r2SCAN ΔSCF on r2SCAN+rVV10 geometries predicts that a Ti atom (in C2H7O3Ti; bonded to 3 O, and to 2 O of the surface) of the adsorbed product of the step O-Ti(OMe)3* + H2O → O-Ti(OH)(OMe)2* + MeOH (earlier: Ti(OMe)4 monomer binds at O-H and loses OMe as MeOH) on hydroxylated anatase TiO2(001), with 4.7 terminal OH per nm² (coverage 0.78 per nm²) (remark: its lab check passed, but had no case like this; the real surface's full reconstruction is left out; the product may have lower forms; less sure for a transition metal in a compound) has a core-level Ti 2p3/2 binding-energy shift (relative to the substrate's own line) of -0.41 eV, an initial-state part of the Ti 2p3/2 shift (relative to the substrate's own line) of -1.00 eV and a final-state (screening) part of the Ti 2p3/2 shift (relative to the substrate's own line) of 0.59 eV.
r2SCAN ΔSCF on r2SCAN+rVV10 geometries predicts that a surface Ti atom (bonded to 5 N, and to Cl of the adsorbate; level with the adsorbate-free surface's top heavy atom; one of 3 alike) beside reacted GaCl3 (split into ClGa (on Ti) and 2 × Cl (on Ti)) on bare TiN (100) substrate (coverage 0.86 × 10¹⁴ cm⁻²) (remark: its lab check passed, but had no case like this; other products may be lower) has a core-level Ti 2p3/2 binding-energy shift (relative to the substrate's own line) of 0.40 eV, an initial-state part of the Ti 2p3/2 shift (relative to the substrate's own line) of 0.51 eV and a final-state (screening) part of the Ti 2p3/2 shift (relative to the substrate's own line) of -0.11 eV.